Relaxed structures from a DFT study of Si3H8 adsorbed on Si-terminated tetragonal MoSi2(112) precovered with 4.0 N(CH3)2 per nm²

They can include metastable forms and reference structures, such as a clean host or a free molecule. Learned potentials proposed many of the starting structures, and made any amorphous part.

A slab (C10H38Mo24N5Si63), relaxed in rev-vdW-DF2 with the first 48 atoms held:
140
Lattice="12.8556 0 0 -3.222 9.6417 0 0 0 30" pbc="T T F"
Si 3.178 3.18 6
Si 9.606 3.18 6
Si -0.039 6.394 6
Si 6.389 6.394 6
Si 3.172 9.608 6
Si 9.6 9.608 6
Si 5.609 2.397 6.673
Si 12.036 2.397 6.673
Si 2.392 5.611 6.673
Si 8.82 5.611 6.673
Si -0.825 8.825 6.673
Si 5.603 8.825 6.673
Mo 1.581 1.583 7.321
Mo 8.009 1.583 7.321
Mo 4.793 4.797 7.321
Mo 11.22 4.797 7.321
Mo 1.576 8.011 7.321
Mo 8.004 8.011 7.321
Si 3.982 0.769 7.968
Si 10.41 0.769 7.968
Si 0.765 3.983 7.968
Si 7.193 3.983 7.968
Si 3.977 7.197 7.968
Si 10.404 7.197 7.968
Si 3.196 3.199 8.641
Si 9.624 3.199 8.641
Si -0.02 6.413 8.641
Si 6.407 6.413 8.641
Si 3.191 9.627 8.641
Si 9.619 9.627 8.641
Mo 5.597 2.385 9.289
Mo 12.024 2.385 9.289
Mo 2.38 5.599 9.289
Mo 8.808 5.599 9.289
Mo -0.836 8.813 9.289
Mo 5.591 8.813 9.289
Si 1.57 1.571 9.937
Si 7.997 1.571 9.937
Si 4.781 4.785 9.937
Si 11.209 4.785 9.937
Si 1.564 7.999 9.937
Si 7.992 7.999 9.937
Si 4 0.787 10.609
Si 10.428 0.787 10.609
Si 0.784 4.001 10.609
Si 7.212 4.001 10.609
Si 3.995 7.215 10.609
Si 10.423 7.215 10.609
Mo 9.624 3.193 11.249
Mo 6.401 6.412 11.239
Mo 3.192 9.624 11.247
Mo 3.199 3.198 11.254
Mo -0.019 6.414 11.257
Mo 9.614 9.629 11.263
Si 5.615 8.833 11.841
Si 5.62 2.394 11.866
Si 12.036 2.41 11.87
Si 2.39 5.616 11.861
Si 8.833 5.619 11.86
Si -0.822 8.833 11.877
Si 4.786 4.791 12.734
Si 1.575 8.003 12.747
Si 1.589 1.577 12.765
Si 7.99 1.586 12.753
Si 11.21 4.782 12.795
Si 8.003 8.002 12.756
Mo 4.017 0.793 13.135
Mo 0.806 4.013 13.146
Mo 7.224 4.025 13.125
Mo 4.006 7.222 13.143
Mo 10.422 7.216 13.133
Mo 10.441 0.805 13.16
Si 3.193 3.148 13.836
Si 9.58 3.172 13.835
Si -0.045 6.371 13.834
Si 6.369 6.376 13.813
Si 3.134 9.6 13.842
Si 9.632 9.588 13.847
Si 5.627 8.873 14.289
Si -0.684 2.402 14.49
Si 5.647 2.529 14.472
Si 2.531 5.572 14.476
Si 8.808 5.721 14.48
Si -0.652 8.749 14.507
N 5.809 2.322 16.208
N 11.955 2.461 16.23
H 7.895 2.667 16.184
N 2.636 5.545 16.213
N 8.64 5.869 16.206
H -0.587 4.549 16.283
H 10.305 7.144 16.346
H 3.579 7.424 16.312
N -0.682 8.769 16.263
H 1.445 0.935 16.357
H 6.85 4.755 16.363
H 11.412 0.434 16.469
H 3.815 1.743 16.518
H 1.686 3.677 16.453
H 0.538 7.061 16.494
H 7.42 1.02 16.686
C 7.142 2.096 16.747
H 5.011 0.476 16.898
C 11.245 1.413 16.942
C 4.811 1.568 16.942
C -1.108 3.764 16.851
H 10.668 4.026 16.878
C 3.388 6.547 16.947
C 1.791 0.12 17.01
H 10.15 1.596 16.956
C 2.246 4.417 17.042
C 7.502 5.4 16.968
C 9.485 6.763 16.971
C 0 7.804 17.103
H 4.366 6.149 17.285
H 6.896 6.258 17.326
H 8.903 7.63 17.348
H 3.137 3.922 17.475
H 5.83 8.552 17.484
H -2.324 9.317 17.493
H 2.41 0.563 17.813
H 7.186 2.399 17.809
H 2.824 6.875 17.841
H -0.707 7.265 17.765
H 0.744 8.304 17.755
H -0.727 3.765 17.889
H 1.607 4.752 17.882
H 7.831 4.83 17.858
H 9.913 6.246 17.853
H 11.594 1.364 17.991
H 4.806 1.874 18.005
H 5.439 4.371 18.806
Si 5.497 8.796 18.924
H 4.012 8.904 19.059
H 9.32 0.461 19.334
Si 5.197 5.025 20.126
H 7.777 6.893 20.075
H 3.726 5.229 20.293
Si 6.311 7.086 20.314
H 5.67 4.103 21.203
H 6.146 7.546 21.731

A slab (C10H38Mo24N5Si63), relaxed in rev-vdW-DF2 with the first 48 atoms held:
140
Lattice="12.8556 0 0 -3.222 9.6417 0 0 0 30" pbc="T T F"
Si 3.178 3.18 6
Si 9.606 3.18 6
Si -0.039 6.394 6
Si 6.389 6.394 6
Si 3.172 9.608 6
Si 9.6 9.608 6
Si 5.609 2.397 6.673
Si 12.036 2.397 6.673
Si 2.392 5.611 6.673
Si 8.82 5.611 6.673
Si -0.825 8.825 6.673
Si 5.603 8.825 6.673
Mo 1.581 1.583 7.321
Mo 8.009 1.583 7.321
Mo 4.793 4.797 7.321
Mo 11.22 4.797 7.321
Mo 1.576 8.011 7.321
Mo 8.004 8.011 7.321
Si 3.982 0.769 7.968
Si 10.41 0.769 7.968
Si 0.765 3.983 7.968
Si 7.193 3.983 7.968
Si 3.977 7.197 7.968
Si 10.404 7.197 7.968
Si 3.196 3.199 8.641
Si 9.624 3.199 8.641
Si -0.02 6.413 8.641
Si 6.407 6.413 8.641
Si 3.191 9.627 8.641
Si 9.619 9.627 8.641
Mo 5.597 2.385 9.289
Mo 12.024 2.385 9.289
Mo 2.38 5.599 9.289
Mo 8.808 5.599 9.289
Mo -0.836 8.813 9.289
Mo 5.591 8.813 9.289
Si 1.57 1.571 9.937
Si 7.997 1.571 9.937
Si 4.781 4.785 9.937
Si 11.209 4.785 9.937
Si 1.564 7.999 9.937
Si 7.992 7.999 9.937
Si 4 0.787 10.609
Si 10.428 0.787 10.609
Si 0.784 4.001 10.609
Si 7.212 4.001 10.609
Si 3.995 7.215 10.609
Si 10.423 7.215 10.609
Mo 9.624 3.193 11.249
Mo 6.401 6.412 11.239
Mo 3.192 9.624 11.247
Mo 3.198 3.198 11.254
Mo -0.019 6.413 11.257
Mo 9.614 9.629 11.264
Si 5.615 8.832 11.841
Si 5.62 2.393 11.866
Si 12.036 2.41 11.871
Si 2.39 5.616 11.861
Si 8.832 5.619 11.86
Si -0.822 8.833 11.876
Si 4.786 4.791 12.733
Si 1.575 8.003 12.748
Si 1.589 1.577 12.764
Si 7.989 1.586 12.753
Si 11.21 4.781 12.795
Si 8.003 8.002 12.756
Mo 4.017 0.793 13.134
Mo 0.805 4.013 13.147
Mo 7.224 4.024 13.125
Mo 4.006 7.222 13.143
Mo 10.422 7.216 13.133
Mo 10.441 0.805 13.16
Si 3.192 3.148 13.836
Si 9.579 3.171 13.835
Si -0.046 6.371 13.834
Si 6.369 6.376 13.814
Si 3.133 9.601 13.843
Si 9.632 9.588 13.847
Si 5.625 8.874 14.289
Si -0.684 2.4 14.491
Si 5.642 2.533 14.472
Si 2.528 5.575 14.476
Si 8.81 5.72 14.48
Si -0.653 8.749 14.507
N 5.799 2.327 16.209
N 11.951 2.456 16.23
H 7.891 2.629 16.182
N 2.633 5.549 16.213
N 8.643 5.865 16.206
H -0.62 4.549 16.282
H 10.298 7.151 16.346
H 3.605 7.413 16.308
N -0.681 8.768 16.263
H 1.445 0.934 16.36
H 6.863 4.735 16.362
H 11.43 0.423 16.469
H 3.793 1.791 16.523
H 1.654 3.696 16.454
H 0.541 7.062 16.491
H 7.382 0.994 16.692
C 7.127 2.076 16.748
C -1.133 3.757 16.849
H 4.962 0.498 16.9
C 11.249 1.4 16.939
C 4.785 1.594 16.945
H 10.151 1.57 16.946
H 10.64 4.004 16.872
C 3.394 6.543 16.947
C 1.792 0.118 17.012
C 2.213 4.435 17.046
C 7.511 5.381 16.969
C 9.484 6.761 16.973
C 0.002 7.803 17.101
H 4.362 6.131 17.296
H 6.9 6.232 17.334
H 8.896 7.622 17.356
H 3.089 3.934 17.5
H 5.843 8.537 17.49
H -2.323 9.313 17.495
H 2.411 0.56 17.815
H 7.178 2.382 17.809
H 2.828 6.887 17.834
H -0.705 7.262 17.762
H 0.745 8.303 17.755
H -0.756 3.763 17.889
H 1.563 4.787 17.871
H 7.849 4.809 17.854
H 9.919 6.243 17.85
H 11.591 1.356 17.99
H 4.79 1.9 18.008
H 5.442 4.36 18.804
Si 5.512 8.782 18.93
H 4.027 8.894 19.067
H 9.339 0.444 19.34
Si 5.2 5.011 20.125
H 7.785 6.87 20.081
H 3.729 5.218 20.289
Si 6.319 7.067 20.319
H 5.668 4.084 21.201
H 6.154 7.526 21.736

A slab (C10H38Mo24N5Si63), relaxed in rev-vdW-DF2 with the first 48 atoms held:
140
Lattice="12.8556 0 0 -3.222 9.6417 0 0 0 30" pbc="T T F"
Si 3.178 3.18 6
Si 9.606 3.18 6
Si -0.039 6.394 6
Si 6.389 6.394 6
Si 3.172 9.608 6
Si 9.6 9.608 6
Si 5.609 2.397 6.673
Si 12.036 2.397 6.673
Si 2.392 5.611 6.673
Si 8.82 5.611 6.673
Si -0.825 8.825 6.673
Si 5.603 8.825 6.673
Mo 1.581 1.583 7.321
Mo 8.009 1.583 7.321
Mo 4.793 4.797 7.321
Mo 11.22 4.797 7.321
Mo 1.576 8.011 7.321
Mo 8.004 8.011 7.321
Si 3.982 0.769 7.968
Si 10.41 0.769 7.968
Si 0.765 3.983 7.968
Si 7.193 3.983 7.968
Si 3.977 7.197 7.968
Si 10.404 7.197 7.968
Si 3.196 3.199 8.641
Si 9.624 3.199 8.641
Si -0.02 6.413 8.641
Si 6.407 6.413 8.641
Si 3.191 9.627 8.641
Si 9.619 9.627 8.641
Mo 5.597 2.385 9.289
Mo 12.024 2.385 9.289
Mo 2.38 5.599 9.289
Mo 8.808 5.599 9.289
Mo -0.836 8.813 9.289
Mo 5.591 8.813 9.289
Si 1.57 1.571 9.937
Si 7.997 1.571 9.937
Si 4.781 4.785 9.937
Si 11.209 4.785 9.937
Si 1.564 7.999 9.937
Si 7.992 7.999 9.937
Si 4 0.787 10.609
Si 10.428 0.787 10.609
Si 0.784 4.001 10.609
Si 7.212 4.001 10.609
Si 3.995 7.215 10.609
Si 10.423 7.215 10.609
Mo 9.624 3.192 11.248
Mo 6.401 6.412 11.237
Mo 3.192 9.623 11.248
Mo 3.197 3.199 11.253
Mo -0.019 6.413 11.258
Mo 9.615 9.63 11.265
Si 5.618 8.83 11.842
Si 5.62 2.393 11.863
Si 12.036 2.41 11.873
Si 2.389 5.617 11.864
Si 8.833 5.619 11.86
Si -0.822 8.832 11.876
Si 4.785 4.791 12.734
Si 1.589 1.577 12.76
Si 7.987 1.586 12.75
Si 11.21 4.783 12.797
Si 1.575 8.002 12.75
Si 8.003 8.004 12.758
Mo 4.017 0.794 13.133
Mo 7.223 4.024 13.12
Mo 4.008 7.221 13.145
Mo 10.422 7.215 13.133
Mo 10.44 0.804 13.158
Mo 0.806 4.014 13.153
Si 3.184 3.148 13.835
Si 9.577 3.173 13.832
Si -0.045 6.374 13.838
Si 6.369 6.382 13.808
Si 3.127 9.605 13.848
Si 9.633 9.59 13.848
Si 5.598 8.904 14.29
Si -0.688 2.394 14.495
Si 5.618 2.558 14.461
Si 2.537 5.583 14.488
Si 8.791 5.729 14.477
Si -0.656 8.758 14.505
H 7.87 2.66 16.134
N 5.777 2.385 16.196
N 11.924 2.432 16.236
N 2.656 5.533 16.223
N 8.638 5.871 16.205
H -0.77 4.539 16.287
H 10.374 7.047 16.325
H 3.916 7.217 16.324
N -0.653 8.793 16.261
H 1.433 0.932 16.37
H 1.504 3.779 16.44
H 6.799 4.842 16.375
H 11.507 0.375 16.477
H 3.764 1.895 16.533
H 0.627 7.129 16.473
C 7.103 2.167 16.75
H 7.346 1.081 16.792
C 11.61 3.72 16.847
H 10.515 3.905 16.849
C 11.254 1.345 16.929
H 10.148 1.452 16.893
C 1.802 0.122 17.018
H 4.919 0.627 17.024
C 4.751 1.724 16.978
C 7.471 5.475 16.971
C 3.5 6.44 16.981
C 9.538 6.72 16.958
C 2.07 4.495 17.053
C 0.054 7.838 17.09
H 6.902 6.368 17.302
H 9.011 7.625 17.326
H 4.341 5.894 17.454
H -2.298 9.296 17.508
H 2.859 3.944 17.599
H -0.638 7.259 17.735
H 2.418 0.576 17.817
H 7.163 2.57 17.776
H 1.385 4.93 17.806
H 9.939 6.189 17.844
H 2.925 6.933 17.789
H 0.771 8.354 17.761
H 5.961 8.757 17.824
H -0.889 3.75 17.893
H 7.768 4.915 17.879
H 11.562 1.33 17.991
H 4.747 2.114 18.013
Si 5.888 8.687 19.32
H 9.161 2.225 19.657
H 4.899 7.622 19.685
H 9.037 9.031 19.772
H 6.931 1.318 19.979
H 8.348 6.712 19.987
Si 8.384 1.084 20.231
Si 7.959 8.124 20.273
H 8.607 1.058 21.708
H 7.855 8.293 21.754

A slab (C10H38Mo24N5Si63), relaxed in rev-vdW-DF2 with the first 48 atoms held:
140
Lattice="12.8556 0 0 -3.222 9.6417 0 0 0 30" pbc="T T F"
Si 3.178 3.18 6
Si 9.606 3.18 6
Si -0.039 6.394 6
Si 6.389 6.394 6
Si 3.172 9.608 6
Si 9.6 9.608 6
Si 5.609 2.397 6.673
Si 12.036 2.397 6.673
Si 2.392 5.611 6.673
Si 8.82 5.611 6.673
Si -0.825 8.825 6.673
Si 5.603 8.825 6.673
Mo 1.581 1.583 7.321
Mo 8.009 1.583 7.321
Mo 4.793 4.797 7.321
Mo 11.22 4.797 7.321
Mo 1.576 8.011 7.321
Mo 8.004 8.011 7.321
Si 3.982 0.769 7.968
Si 10.41 0.769 7.968
Si 0.765 3.983 7.968
Si 7.193 3.983 7.968
Si 3.977 7.197 7.968
Si 10.404 7.197 7.968
Si 3.196 3.199 8.641
Si 9.624 3.199 8.641
Si -0.02 6.413 8.641
Si 6.407 6.413 8.641
Si 3.191 9.627 8.641
Si 9.619 9.627 8.641
Mo 5.597 2.385 9.289
Mo 12.024 2.385 9.289
Mo 2.38 5.599 9.289
Mo 8.808 5.599 9.289
Mo -0.836 8.813 9.289
Mo 5.591 8.813 9.289
Si 1.57 1.571 9.937
Si 7.997 1.571 9.937
Si 4.781 4.785 9.937
Si 11.209 4.785 9.937
Si 1.564 7.999 9.937
Si 7.992 7.999 9.937
Si 4 0.787 10.609
Si 10.428 0.787 10.609
Si 0.784 4.001 10.609
Si 7.212 4.001 10.609
Si 3.995 7.215 10.609
Si 10.423 7.215 10.609
Mo 9.624 3.192 11.248
Mo 6.401 6.412 11.237
Mo 3.192 9.624 11.247
Mo 3.197 3.198 11.253
Mo -0.019 6.413 11.258
Mo 9.615 9.63 11.264
Si 5.618 8.831 11.842
Si 5.62 2.393 11.863
Si 12.036 2.41 11.873
Si 2.389 5.617 11.863
Si 8.834 5.619 11.86
Si -0.822 8.832 11.876
Si 4.785 4.79 12.735
Si 1.575 8.002 12.748
Si 1.589 1.577 12.761
Si 7.987 1.586 12.751
Si 11.21 4.783 12.797
Si 8.003 8.004 12.758
Mo 4.017 0.795 13.133
Mo 7.223 4.024 13.12
Mo 4.008 7.222 13.145
Mo 10.422 7.215 13.133
Mo 10.44 0.805 13.158
Mo 0.806 4.014 13.152
Si 3.186 3.147 13.835
Si 9.577 3.173 13.832
Si -0.044 6.372 13.838
Si 6.369 6.382 13.807
Si 3.128 9.603 13.847
Si 9.633 9.589 13.849
Si 5.603 8.9 14.291
Si -0.684 2.392 14.494
Si 5.627 2.549 14.461
Si 2.542 5.579 14.488
Si 8.789 5.728 14.478
Si -0.646 8.75 14.506
H 7.873 2.715 16.141
N 5.789 2.377 16.195
N 11.93 2.435 16.235
N 2.663 5.529 16.223
N 8.63 5.875 16.206
H -0.732 4.538 16.288
H 10.374 7.038 16.328
H 3.881 7.243 16.325
N -0.654 8.782 16.261
H 1.45 0.933 16.362
H 1.547 3.751 16.442
H 6.777 4.87 16.372
H 11.489 0.383 16.474
H 3.791 1.827 16.526
H 0.603 7.101 16.483
H 7.395 1.118 16.79
C 7.12 2.196 16.752
C -1.218 3.725 16.848
C 11.251 1.355 16.93
H 10.147 1.476 16.902
H 10.545 3.926 16.854
C 1.807 0.12 17.013
H 4.98 0.588 17.009
C 4.782 1.68 16.972
C 7.451 5.503 16.966
C 3.49 6.452 16.98
C 9.532 6.722 16.959
C 2.112 4.471 17.052
C 0.043 7.824 17.096
H 6.889 6.408 17.279
H 9.01 7.634 17.317
H 4.349 5.925 17.442
H -2.301 9.304 17.497
H 2.922 3.929 17.577
H -0.656 7.26 17.747
H 2.422 0.568 17.816
H 7.164 2.596 17.78
H 1.433 4.886 17.822
H 2.91 6.925 17.796
H 0.77 8.335 17.76
H 5.931 8.783 17.831
H -0.859 3.749 17.894
H 7.732 4.952 17.884
H 9.924 6.194 17.851
H 11.566 1.333 17.991
H 4.766 2.062 18.01
Si 5.864 8.716 19.327
H 9.179 2.255 19.655
H 4.863 7.665 19.698
H 9.019 9.023 19.762
H 6.941 1.377 19.999
H 8.304 6.712 19.983
Si 8.394 1.125 20.239
Si 7.933 8.13 20.269
H 8.628 1.1 21.715
H 7.84 8.301 21.751

A slab (C10H38Mo24N5Si63), relaxed in rev-vdW-DF2 with the first 48 atoms held:
140
Lattice="12.8556 0 0 -3.222 9.6417 0 0 0 30" pbc="T T F"
Si 3.178 3.18 6
Si 9.606 3.18 6
Si -0.039 6.394 6
Si 6.389 6.394 6
Si 3.172 9.608 6
Si 9.6 9.608 6
Si 5.609 2.397 6.673
Si 12.036 2.397 6.673
Si 2.392 5.611 6.673
Si 8.82 5.611 6.673
Si -0.825 8.825 6.673
Si 5.603 8.825 6.673
Mo 1.581 1.583 7.321
Mo 8.009 1.583 7.321
Mo 4.793 4.797 7.321
Mo 11.22 4.797 7.321
Mo 1.576 8.011 7.321
Mo 8.004 8.011 7.321
Si 3.982 0.769 7.968
Si 10.41 0.769 7.968
Si 0.765 3.983 7.968
Si 7.193 3.983 7.968
Si 3.977 7.197 7.968
Si 10.404 7.197 7.968
Si 3.196 3.199 8.641
Si 9.624 3.199 8.641
Si -0.02 6.413 8.641
Si 6.407 6.413 8.641
Si 3.191 9.627 8.641
Si 9.619 9.627 8.641
Mo 5.597 2.385 9.289
Mo 12.024 2.385 9.289
Mo 2.38 5.599 9.289
Mo 8.808 5.599 9.289
Mo -0.836 8.813 9.289
Mo 5.591 8.813 9.289
Si 1.57 1.571 9.937
Si 7.997 1.571 9.937
Si 4.781 4.785 9.937
Si 11.209 4.785 9.937
Si 1.564 7.999 9.937
Si 7.992 7.999 9.937
Si 4 0.787 10.609
Si 10.428 0.787 10.609
Si 0.784 4.001 10.609
Si 7.212 4.001 10.609
Si 3.995 7.215 10.609
Si 10.423 7.215 10.609
Mo 9.624 3.192 11.248
Mo 6.401 6.412 11.237
Mo 3.192 9.624 11.248
Mo 3.198 3.198 11.253
Mo -0.019 6.412 11.258
Mo 9.615 9.63 11.264
Si 5.619 8.83 11.839
Si 5.62 2.393 11.865
Si 12.035 2.411 11.875
Si 2.389 5.616 11.862
Si 8.835 5.617 11.863
Si -0.823 8.832 11.877
Si 7.988 1.587 12.75
Si 4.786 4.79 12.734
Si 1.576 8.001 12.744
Si 1.59 1.576 12.759
Si 11.208 4.782 12.8
Si 8.004 8.005 12.755
Mo 4.017 0.793 13.133
Mo 7.223 4.025 13.123
Mo 4.008 7.222 13.143
Mo 10.422 7.216 13.135
Mo 10.438 0.804 13.154
Mo 0.807 4.013 13.154
Si 3.186 3.146 13.835
Si 9.576 3.172 13.834
Si -0.043 6.366 13.835
Si 6.367 6.385 13.806
Si 3.126 9.605 13.847
Si 9.633 9.589 13.849
Si 5.594 8.908 14.284
Si -0.675 2.378 14.499
Si 5.622 2.555 14.468
Si 2.541 5.585 14.481
Si 8.777 5.752 14.488
Si -0.627 8.732 14.503
N 5.769 2.388 16.206
N 11.913 2.42 16.24
H 7.866 2.63 16.178
N 2.651 5.532 16.217
N 8.614 5.895 16.215
H -0.829 4.531 16.269
H 3.938 7.191 16.335
N -0.644 8.751 16.259
H 1.468 0.908 16.356
H 1.477 3.788 16.409
H 6.779 4.856 16.372
H 10.344 7.079 16.357
H 11.539 0.356 16.493
H 3.738 1.966 16.534
H 0.59 7.055 16.485
H 7.311 1.039 16.778
H 10.13 1.399 16.819
C 7.085 2.128 16.769
C 11.543 3.708 16.817
H 10.445 3.871 16.765
C 11.234 1.324 16.916
C 1.842 0.104 17.01
H 4.847 0.659 17.032
C 4.718 1.761 16.983
C 2.026 4.509 17.033
C 7.456 5.472 16.98
C 3.493 6.428 16.989
C 9.524 6.713 16.991
C 0.047 7.791 17.096
H 6.891 6.353 17.349
H 8.997 7.591 17.419
H 4.31 5.869 17.485
H -2.252 9.3 17.531
H 2.79 3.959 17.616
H 0.787 8.298 17.749
H 2.481 0.565 17.785
H 7.139 2.493 17.81
H 1.312 4.957 17.753
H 9.952 6.14 17.838
H 2.907 6.939 17.779
H -0.655 7.247 17.761
H -1.008 3.761 17.878
H 7.764 4.881 17.864
H 11.486 1.333 17.992
H 4.723 2.153 18.018
H 0.842 2.338 18.673
Si 0.941 2.405 20.163
H 3.911 1.271 20.336
H 2.78 5.005 20.337
H 0.419 5.566 20.281
H -0.964 9.142 20.482
H -0.388 2.007 20.729
Si 1.427 4.604 20.826
Si 2.579 0.898 20.904
H 1.416 4.698 22.317
H 2.675 0.938 22.394
